Computed values

compound & space group & system & experiment & functional & remark & result \\
\hline
Al2NP & Pmn21 & - & - & DSH & - & computed widest gap near the Fermi level 1.122 eV; computed gap between filled and empty levels 1.122 eV \\
Zn3BeS4 & P-43m & neutral Cu_i, 32-atom supercell & - & HSE06 & - & computed widest gap near the Fermi level 3.582 eV; computed gap between filled and empty levels 0.000 eV \\
SnBi2SrO6 & R3 & neutral O_i, 30-atom supercell & - & rSCAN & - & computed widest gap near the Fermi level 3.051 eV; computed gap between filled and empty levels 3.051 eV \\
BeCs2O2 & C2/m & neutral V_Cs (5-fold site), 30-atom supercell & - & r2SCAN & - & computed widest gap near the Fermi level 2.953 eV; computed gap between filled and empty levels 0.000 eV \\
montroydite (HgO) & Pnma & Bi substituting for Hg, 12.5% Bi & undoped HgO (montroydite, Pnma): band gap 1.9 eV & optB88-vdW & - & computed widest gap near the Fermi level 0.939 eV; computed gap between filled and empty levels 0.000 eV \\
Zn2CdS3 & P31m & Se_S (next to 2 Cd and 2 Zn), sublattice concentration 1/18 & - & mBJ & - & computed widest gap near the Fermi level 3.094 eV; computed gap between filled and empty levels 3.094 eV \\
wurtzite cadmium selenide & P63mc & Sn_Se, sublattice concentration 1/18 & undoped CdSe (hexagonal, P63mc): band gap 1.7 eV & HSE06 & - & computed widest gap near the Fermi level 0.346 eV; net spin moment of the cell 2.003 μB; largest spin moment on one atom 0.531 μB \\
PtSn2S5Se & - & neutral V_Sn (next to 6 S) in a sheet, 27-atom supercell & - & optB88-vdW & - & computed widest gap near the Fermi level 0.727 eV; computed gap between filled and empty levels 0.727 eV \\
spinel zinc gallate & - & Au_Ga, Au doping level: 12.5% & - & rSCAN & - & computed widest gap near the Fermi level 0.906 eV; computed gap between filled and empty levels 0.377 eV \\
SnPbSeTe & R-3m & Sb_Te (next to 6 Pb), sublattice concentration 1/8 & - & HSE06 & - & computed widest gap near the Fermi level 0.216 eV; computed gap between filled and empty levels 0.000 eV \\
kieserite-type H2MnSeO5 & - & - & - & LDA & not the ground state & computed widest gap near the Fermi level 1.077 eV; computed gap between filled and empty levels 1.077 eV \\
ordered ZnS0.25Te0.75 & Amm2 & neutral Te_Zn (next to 1 S and 3 Te), 32-atom supercell & - & PBEsol+D3 & - & computed widest gap near the Fermi level 0.511 eV; computed gap between filled and empty levels 0.511 eV \\